Task: estimate the PBEsol at r2SCAN's lattice result for the silicon–tantalum complex (Si_Hf–Ta_Hf) in monoclinic hafnium dioxide (charge 0, C1 symmetry, local vibrational mode: the 2nd highest of 2, mainly a stretch of O-Si) (remark: its lab check passed, but had no case like this; may lie within the host's longitudinal optical band).
Answer: harmonic frequency 792 1/cm

Task: estimate the r2SCAN+rVV10 result for the band of the wag of H bonded to Mo and Si (one mode per cell) at the reacting site before the step SiH3* → SiH2* + H* (earlier: SiH4 dissociates at its bond to H) on bare Mo(110) (1.1 nm² cell) (remark: such values missed their lab check in r2SCAN+rVV10).
Answer: harmonic vibrational frequency 332 1/cm and harmonic freq. (deuterated, H → D) 239 1/cm

Task: estimate the PBEsol result for the band of the Si-O stretch of OH bonded to Si (mixed with the bend of OH bonded to Si; motion of the slab's own bonds; the 3rd highest in wavenumber of 3 such; one mode per cell) at the reacting site after the step O-HfBr3* + H → O-HfBr2* + HBr (earlier: HfBr4 binds at O-H and loses Br as HBr) on α-cristobalite SiO2(101) with 4.9 single silanols per nm² (1.6 nm² cell) (remark: such values missed their lab check in r2SCAN+rVV10; the product may have lower forms; less sure, as it couples to atoms that were held).
Answer: harmonic vibrational frequency 858 1/cm

Task: estimate the r2SCAN+rVV10 result for the band of the bend of NH bonded to Hf and Si (one mode per cell) at the reacting site after the step N-H* + N-HfCl3* → (N)2HfCl2* + HCl (earlier: HfCl4 binds at N-H and loses Cl as HCl) on β-Si₃N₄(0001) with 6.0 NH₂/nm² and 6.0 NH/nm² (1.5 nm² cell) (remark: such values missed their lab check in r2SCAN+rVV10; the product may have lower forms).
Answer: harmonic vibrational frequency 1059 1/cm

Task: estimate the r2SCAN result for the hafnium–silicon complex (Hf_Ge–Si_Ge) in hexagonal germanium oxide (charge 0, C1 symmetry, local vibrational mode: the 3rd highest of 9, mainly a stretch of O-Si) (remark: its lab check passed, but had no case like this; may lie within the host's longitudinal optical band).
Answer: harmonic frequency 1011 1/cm and harmonic LVM frequency ω with ³⁰Si instead of ²⁸Si as the defect Si atom 1005 1/cm

Q: What does r2SCAN give for the copper–oxygen complex (Cu_Ga–O_As) in zinc-blende gallium monoarsenide in F4̄3m, no. 216 (charge -1, C3v symmetry, local vibrational mode: the only one, 2-fold degenerate)?
A: The harmonic frequency is 401 1/cm, the harmonic vibrational frequency (64-site supercell, single k-point) is 407 1/cm and the ¹⁸O-labelled mode wavenumber in the harmonic approximation (label replacing the ¹⁶O of the defect) is 380 1/cm.

Task: estimate the r2SCAN+rVV10 result for the band of the symmetric N-C stretch of CH3 bonded to N (one mode per cell) at the reacting site before the step SiMe3* → SiMe2* + Me* (earlier: SiMe3(NMe2) dissociates at its bond to NMe2) on clean Ir(111) (1.0 nm² cell) (remark: such values missed their lab check in r2SCAN+rVV10).
Answer: harmonic vibrational frequency 915 1/cm and harmonic freq. (deuterated, H → D) 796 1/cm

Task: estimate the rev-vdW-DF2 result for the band of the Hf-O stretch of O bonded to Hf and three La (mixed with the skeletal bend at La bonded to eight O; one mode per cell) at the reacting site after the step O-HfCl3* + H2O → O-HfCl2(OH)* + HCl (earlier: HfCl4 binds at O-H and loses Cl as HCl) on hydroxylated hexagonal La2O3(0001), with 10.0 OH per nm² (1.2 nm² cell) (remark: such values missed their lab check in r2SCAN+rVV10; one of several forms of this termination; the product may have lower forms).
Answer: harmonic vibrational frequency 644 1/cm

Task: estimate the rev-vdW-DF2 result for the band of the antisymmetric Ta-N stretch of NH bonded to three Ta (the lower in wavenumber of 2 such; 17 modes per cell) on θ-TaN(0001), with a full layer of NH in the places of the next N (0.9 nm² cell) (remark: such values missed their lab check in r2SCAN+rVV10; an idealized termination; less sure, as it couples to atoms that were held).
Answer: harmonic vibrational frequency (intensity-weighted average) 446 1/cm

Q: What does RPBE at r2SCAN's lattice give for N on O's site next to Si on Y's site in cubic Y2O3 in Ia-3 (charge +1, C1 symmetry, local vibrational mode: the 3rd highest of 5, shared by the defect's Si and N) (remark: its lab check passed, but had no case like this)?
A: The harmonic frequency is 730 1/cm.

Task: estimate the r2SCAN+rVV10 result for the band of the S-H stretch of weakly hydrogen-bonded SH2 bonded to Zn (the 4th highest in wavenumber of 4 such; one mode per cell) on zinc-blende ZnS(110), with one H2S for each top Zn, a third of them split into SH and H (1.2 nm² cell).
Answer: harmonic vibrational frequency 2298 1/cm and harmonic freq. (deuterated, H → D) 1653 1/cm

Task: estimate the RPBE at r2SCAN's lattice result for the magnesium–sulfur complex (Mg_Ga–S_O) in beta-gallia (charge +3, at a 6-fold site of Ga and a 3-fold site of O, C1 symmetry, local vibrational mode: the 2nd highest of 2, mainly a stretch of O-S) (remark: its lab check passed, but had no case like this; may lie within the host's longitudinal optical band).
Answer: harmonic frequency 804 1/cm

Task: estimate the rev-vdW-DF2 result for the band of the bend of OH bonded to Ga and In (the 3rd highest in wavenumber of 3 such; one mode per cell) at the reacting site after the step O-H* + O-SiH2(NEt2)* → (O)2SiH2* + HNEt2 (earlier: SiH2(NEt2)2 binds at O-H and loses NEt2 as HNEt2) on amorphous InGaZnO4 with 6.9 OH per nm² (1.2 nm² cell) (remark: such values missed their lab check in r2SCAN+rVV10; one small patch, and a learned potential made the glass; the product may have lower forms).
Answer: harmonic vibrational frequency 821 1/cm

Task: estimate the r2SCAN result for the magnesium–phosphorus complex (Mg_In–P_In) in ZB indium monophosphide (charge +1, Cs symmetry, local vibrational mode: the 12th highest of 12 found about its light atoms, in a phonon gap) (remark: its lab check passed, but had no case like this; further local modes may be missing).
Answer: harmonic frequency 188 1/cm

Q: What does rev-vdW-DF2 give for the band of the antisymmetric C-H stretch of CH3 bonded to Si (2 modes per cell) at the reacting site after the step SiHMe3 → SiMe3* + H* on clean Ru(0001) (1.0 nm² cell) (remark: such values missed their lab check in r2SCAN+rVV10; the product may have lower forms)?
A: The harmonic vibrational frequency (intensity-weighted average) is 3005 1/cm.

Task: estimate the r2SCAN result for the silicon–oxygen complex (Si_In–Oᵢ) in bixbyite indium sesquioxide (charge +1, C1 symmetry, local vibrational mode: the 5th highest of 5 found about its light atoms) (remark: its lab check passed, but had no case like this; may lie within the host's longitudinal optical band).
Answer: harmonic frequency 640 1/cm, harmonic LVM frequency ω with ³⁰Si instead of ²⁸Si as the defect Si atom 639 1/cm and ¹⁸O-labelled mode wavenumber in the harmonic approximation (label replacing the ¹⁶O of the defect) 637 1/cm

Q: What does PBEsol give for the band of the Al-F stretch of F bonded to Al (the higher in wavenumber of 2 such; one mode per cell) on fluorinated α-Al2O3(1-102), with 8.2 terminal F and 8.2 bridging F per nm² (1.2 nm² cell) (remark: such values missed their lab check in r2SCAN+rVV10)?
A: The harmonic vibrational frequency is 920 1/cm.

Q: What does r2SCAN+rVV10 give for the band of the Si-H stretch of SiH bonded to Ge and two Si (one mode per cell) beside the reacting site before the step Si2H6(g) → Si2H5* + H* (at two bonded surface atoms (bare Si and bare Ge)) on otherwise H-terminated Si(110) (1.3 nm² cell)?
A: The harmonic vibrational frequency is 2131 1/cm, the 0→1 transition wavenumber (Morse oscillator estimate) is 2050 1/cm and the harmonic freq. (deuterated, H → D) is 1532 1/cm.

Task: estimate the HSE06 at r2SCAN's lattice result for O on P's site next to interstitial H in zinc-blende GaP in F-43m (charge +2, Cs symmetry, local vibrational mode: the highest of 4, mainly a stretch of O-H).
Answer: harmonic vibrational frequency (64-site supercell, single k-point) 3669 1/cm

Task: estimate the RPBE at r2SCAN's lattice result for the phosphorus–vacancy complex (P_N–Vac_Ga) in wurtzite gallium mononitride (charge -3, Cs symmetry, local vibrational mode: the highest of 3, in a phonon gap) (remark: its lab check passed, but had no case like this).
Answer: harmonic frequency 415 1/cm

Q: What does rev-vdW-DF2 give for the band of the bend of SiH bonded to two Ge and Si (mixed with the bend of SiH bonded to three Ge; the higher in wavenumber of 2 such; one mode per cell) at the reacting site before the step H* + H* → H2(g) (at neighbouring atoms of two dimers in one row (Si-H and Si-H)) on otherwise clean Si0.25Ge0.75(001)-2×1 (2.5 nm² cell)?
A: The harmonic vibrational frequency is 582 1/cm.

Q: What does r2SCAN give for the fluorine–hydrogen complex (F_O–Hᵢ) in cubic scandium(III) oxide in Ia3̄, no. 206 (charge -1, C1 symmetry, local vibrational mode: the 3rd highest of 3)?
A: The harmonic frequency is 933 1/cm and the harmonic vibrational frequency (80-site supercell, single k-point) is 912 1/cm.

Q: What does r2SCAN+rVV10 give for the band of the rock of CH3 bonded to Si (mixed with the antisymmetric Si-C stretch of CH3 bonded to Si; the 2nd highest in wavenumber of 3 such; 2 modes per cell) at the reacting site after the step SiMe3(NMe2) → SiMe3* + NMe2* on bare Ag(111) (1.2 nm² cell) (remark: such values missed their lab check in r2SCAN+rVV10; the product may have lower forms)?
A: The harmonic vibrational frequency (intensity-weighted average) is 727 1/cm and the harmonic freq. (deuterated, H → D) is 571 1/cm.

Task: estimate the r2SCAN result for Mg on Hf's site next to N on O's site in HfZrO4 in Pc (polar orthorhombic phase, Hf and Zr in alternate (001) planes, charge +2, at a 3-fold site of O, C1 symmetry, local vibrational mode: the 2nd highest of 2, an asymmetric O-N-O stretch) (remark: its lab check passed, but had no case like this).
Answer: harmonic frequency 926 1/cm and harmonic frequency ω with nitrogen-15 substituted for the defect's nitrogen-14 atom 907 1/cm

Q: What does rev-vdW-DF2 give for the band of the rock of SiH3 bonded to Ge (2 modes per cell) at the reacting site after the step SiH4(g) → SiH3* + H* (at the two atoms of one dimer (bare Ge and bare Ge)) on otherwise Cl-terminated Ge(001)-2×1 (2.6 nm² cell) (remark: the product may have lower forms)?
A: The harmonic vibrational frequency (intensity-weighted average) is 487 1/cm.

Task: estimate the rev-vdW-DF2 result for the band of the antisymmetric C-H stretch of CH3 bonded to O (2 modes per cell) at the reacting site before the step OMe* → O* + CH3* (earlier: OMe is adsorbed alone) on bare Rh(111) (1.0 nm² cell) (remark: such values missed their lab check in r2SCAN+rVV10).
Answer: harmonic vibrational frequency (intensity-weighted average) 3009 1/cm